formula & space group & system & experiment & theory & remark & result \\
\hline
Y2NiAl8 & P4/mmm & Al_{Y}⁰ center, supercell size: 33 atoms & - & r²SCAN & - & mean outward shift of the defect site's first shell of neighbours -0.090 Å; largest shift of a host atom 0.122 Å \\
Lu2Au2In & P4/mbm & Cu_{Au} center, 1 in every 12 substituted & - & PET-OMAD-S (machine-learned potential) & - & substitution energy 0.88 eV \\
anosovite-type Ta3N5 & - & - & - & PBE0 & - & calculated widest gap near the Fermi level 2.967 eV; calculated gap between filled and empty levels 2.967 eV \\
NiAs-type BaO & P63/mmc & Br_{O} center, with 6.25% bromine & - & DD-r2SCANH & doubtful & net spin moment of the cell 0.250 μB; largest spin moment on one atom 0.004 μB \\
WMo2CrN4 & P-6m2 & - & - & PET-OMat-S (machine-learned potential) & - & volume 9.7 Å³/atom \\
Mg6S5Se & C2/m & (010) facet, 11.1 Å thick & - & LDA & - & electron affinity 3.89 eV \\
CaPtAuAl2 & P4/nmm & Al_{i}⁰ center, supercell size: 30 atoms & - & HSE03 & - & density of states within about 0.4 eV of the Fermi level 0.384 states/eV per atom \\
Y7Rh3 & P63mc & - & a = 9.775, c = 6.19 Å (Th7Fe3 type) & r²SCAN & - & lattice constant a 9.813 Å; lattice constant c 6.235 Å \\